Computed values

wurtzite AlN, oxygen–zirconium defect pair (O$_\text{N}$–Zr$_\text{Al}$), charge +1, spin 1/2, about Cs symmetry, nucleus: Al with 4 N at 1.88 to 1.90 Å, 3.28 Å from the atom with the most spin, mean of 2 alike by r2SCAN on HSE06 geometries (remark: the isotropic part lacks core polarization) => isotropic ²⁷Al hyperfine coupling a 4.59 MHz, axial ²⁷Al hyperfine coupling b (A∥ = a + 2b) 0.81 MHz
corundum (Al$_2$O$_3$), yttrium–yttrium defect pair (Y$_\text{Al}$–Y$_\text{Al}$), charge +1, spin 1/2, about C1 symmetry, nucleus: Al with 6 O at 1.80 to 2.01 Å, 1.97 Å from the atom with the most spin by HSE06 (remark: the isotropic part lacks core polarization) => isotropic ²⁷Al hyperfine coupling a -16.1 MHz, axial ²⁷Al hyperfine coupling b (A∥ = a + 2b) -0.52 MHz